First-principles data

[r2SCAN meta-GGA] orthorhombic Mn5Ge (Cmmm): computed band gap = 0.00 eV
[r2SCAN meta-GGA] inverse Heusler Mn2NiGe: 3d orbital population per Mn atom (occupied states) = 5.7, occupied Mn 3d band center relative to the Fermi level = -3.28 eV, 3d orbital population per Ni atom (occupied states) = 8.9, occupied Ni 3d band center relative to the Fermi level = -2.11 eV, 4s orbital population per Ge atom (occupied states) = 1.5, occupied Ge 4s band center relative to the Fermi level = -9.99 eV
[r²SCAN+rVV10] tetragonal Cs2AuO2 (I4/mmm): closest Au–O contact distance = 1.92 Å, closest Cs–O contact distance = 2.97 Å
[r2SCAN meta-GGA] trigonal BaBiTeO6 (P312): N(E_F) = 0.20 per eV per atom
[HSE06 hybrid DFT] monoclinic Rb4HI2Cl (P2/m): computed minimum vertical gap between the valence and conduction bands = 4.73 eV, computed band gap including spin-orbit coupling = 4.59 eV, computed minimum vertical band gap in the presence of SOC = 4.71 eV
[r²SCAN+rVV10] tetragonal La5SnSb4 (I4/m): 5d orbital population per La atom (occupied states) = 2.0, 4f orbital population per La atom (occupied states) = 0.1, occupied La 4f band center relative to the Fermi level = -0.97 eV, 5s orbital population per Sn atom (occupied states) = 1.5, occupied Sn 5s band center relative to the Fermi level = -6.29 eV, 5p orbital population per Sn atom (occupied states) = 3.0
[r2SCAN meta-GGA] tetragonal Pd12CuAu3 (P4/mmm): 4d orbital population per Pd atom (occupied states) = 9.3, occupied Pd 4d band center relative to the Fermi level = -2.35 eV, 3d orbital population per Cu atom (occupied states) = 9.8, occupied Cu 3d band center relative to the Fermi level = -1.89 eV, 5d orbital population per Au atom (occupied states) = 9.7, occupied Au 5d band center relative to the Fermi level = -3.96 eV
[r2SCAN meta-GGA] tetragonal Co4Rh5 (I4/mmm): shortest Co–Co distance = 2.51 Å, shortest Rh–Rh distance = 2.58 Å